Sn2Sb2Te3Se2 in Cm, no. 8 by LAK (remark: doubtful: it includes the strain energy of another functional's geometry) => enthalpy of mixing ΔH_mix from the Cm end members Sn2Sb2Se5 and Sn2Sb2Te5 22.33 meV per atom